DFT results

Crystal & Space group & Method & Mean plasma energy ħω_p [eV] \\
\hline
SnGaPt$_{2}$ & P6$_{3}$/mmc & r2SCAN, from the Fermi surface & 5.83 \\
monoclinic NbTe$_{2}$ & C2/m & r2SCAN+rVV10, from the Fermi surface & 2.07 \\